rutile (100) TiO2/HfO2 SL, 2 and 1 cation planes in turn, stress-free, space group Pnn2, the ideal rutile cell's axes by LDA (remark: the same calculation in PBEsol on the r2SCAN+rVV10 structure missed its lab check; the rutile cell can't hold a distortion that may lower it) → ion-clamped dielectric constant in the a direction 6.26, ε^∞_bb 6.34, high-frequency dielectric constant along c 6.96
perovskite SrTiO3:Y,Al (6 Y_Sr + 6 Al_Ti per 8 f.u.), unstressed Pm structure, one quasi-random configuration, a ≤ b ≤ c in pseudocubic notation by PBEsol (remark: the same calculation in PBEsol on the r2SCAN+rVV10 structure missed its lab check) → ion-clamped dielectric constant in the a direction 4.62, ε^∞_bb 4.68, high-frequency dielectric constant along c 4.56
anatase TiO2 with 1 Sn for Ti in 8 formula units, (101) film at +2% biaxial strain, space group Cm, the ideal anatase cell's axes by PBEsol (remark: the same calculation in PBEsol on the r2SCAN+rVV10 structure missed its lab check) → ion-clamped dielectric constant in the a direction 6.53, ε^∞_bb 6.23, high-frequency dielectric constant along c 5.96
rutile TiO2 with 1 Si for Ti in 8 formula units, (110) film at -2% biaxial strain, space group C2/m, the ideal rutile cell's axes a ≤ b by PBEsol on r2SCAN+rVV10 geometries (remark: this method missed its lab check; for one orientation of the dopants) → ion-clamped dielectric constant in the a direction 6.39, ε^∞_bb 6.39, high-frequency dielectric constant along c 7.69
perovskite SrHfO3:Ba (2 Ba_Sr per 8 f.u.), unstressed P21/m structure, one quasi-random configuration, a ≤ b ≤ c in pseudocubic notation by LDA (remark: the same calculation in PBEsol on the r2SCAN+rVV10 structure missed its lab check) → ion-clamped dielectric constant in the a direction 4.52, ε^∞_bb 4.53, high-frequency dielectric constant along c 4.57
rutile TiO2 with 2 Sc for Ti and 1 O vacancy in 8 formula units, lowest arrangement found, (110) film at +2% biaxial strain, space group Imm2, the ideal rutile cell's axes a ≤ b by LDA (remark: the same calculation in PBEsol on the r2SCAN+rVV10 structure missed its lab check; for one orientation of the dopants) → ion-clamped dielectric constant in the a direction 6.02, ε^∞_bb 6.02, high-frequency dielectric constant along c 6.69
rutile TiO2 with 2 In for Ti and 1 Mo for Ti in 8 formula units, lowest arrangement found, stress-free, space group Imm2, the ideal rutile cell's axes a ≤ b by LDA (remark: the same calculation in PBEsol on the r2SCAN+rVV10 structure missed its lab check) → ion-clamped dielectric constant in the a direction 6.00, ε^∞_bb 6.00, high-frequency dielectric constant along c 6.74
rutile TiO2 with 1 Ti replaced by W and 2 O by N in a supercell of 8 formula units, most stable ordering identified (Cm), optimized at zero stress, undistorted rutile axes labeled so that a ≤ b by LDA (remark: the same calculation in PBEsol on the r2SCAN+rVV10 structure missed its lab check) → ion-clamped dielectric constant in the a direction 8.25, ε^∞_bb 8.25, high-frequency dielectric constant along c 9.44
perovskite SrTiO3:Hf (4 Hf_Ti per 8 f.u.), single SQS, fully relaxed, space group Cc, pseudocubic a ≤ b ≤ c by PBEsol on r2SCAN+rVV10 geometries (remark: this method missed its lab check) → ion-clamped dielectric constant in the a direction 5.14, ε^∞_bb 5.11, high-frequency dielectric constant along c 5.11
perovskite phase of PrAlO3, fully relaxed, R-3c, pseudocubic setting, a ≤ b ≤ c by PBEsol on r2SCAN+rVV10 geometries (remark: this method missed its lab check) → ion-clamped dielectric constant in the a direction 4.68, ε^∞_bb 4.69, high-frequency dielectric constant along c 4.69
rutile TiO2 with 1 Ti replaced by Si in a supercell of 8 formula units, (110) film coherently strained to SnO2, space group P1, ideal rutile axes with a ≤ b by PBEsol on r2SCAN+rVV10 geometries (remark: this method missed its lab check; for one orientation of the dopants) → ion-clamped dielectric constant in the a direction 5.94, ε^∞_bb 5.82, high-frequency dielectric constant along c 6.41
a (001) superlattice of rutile TiO2 and GeO2, 5 and 1 cation planes in turn, stress-free, space group C2/m, the ideal rutile cell's axes a ≤ b by LDA (remark: the same calculation in PBEsol on the r2SCAN+rVV10 structure missed its lab check) → ion-clamped dielectric constant in the a direction 6.77, ε^∞_bb 6.77, high-frequency dielectric constant along c 8.01
rock-salt MgO supercell with 4 of its 16 Mg atoms replaced by Be, 1 SQS cell, (001) film, biax. strain +1%, sp. gr. P1, apc ≤ bpc by LDA (remark: the same calculation in PBEsol on the r2SCAN+rVV10 structure missed its lab check) → ion-clamped dielectric constant in the a direction 3.15, ε^∞_bb 3.16, high-frequency dielectric constant along c 3.13
rutile modification of TiO2, (111) film at +3% biaxial strain, space group Cc, the ideal rutile cell's axes a ≤ b by PBEsol on r2SCAN+rVV10 geometries (remark: this method missed its lab check) → ion-clamped dielectric constant in the a direction 6.80, ε^∞_bb 6.80, high-frequency dielectric constant along c 8.55
perovskite SrTiO3:Ge (1 Ge_Ti per 8 f.u.), fully relaxed, R-3, pseudocubic setting, a ≤ b ≤ c by PBEsol on r2SCAN+rVV10 geometries (remark: this method missed its lab check; its symmetry isn't settled) → ion-clamped dielectric constant in the a direction 6.03, ε^∞_bb 6.03, high-frequency dielectric constant along c 6.03
perovskite SrTiO3:La,Al (1 La_Sr + 1 Al_Ti per 4 f.u.), lowest arrangement found, (001) film clamped to the lattice of SrRuO3, space group P1, pseudocubic axes a ≤ b by PBEsol on r2SCAN+rVV10 geometries (remark: this method missed its lab check; for one orientation of the dopants) → ion-clamped dielectric constant in the a direction 5.74, ε^∞_bb 5.65, high-frequency dielectric constant along c 5.74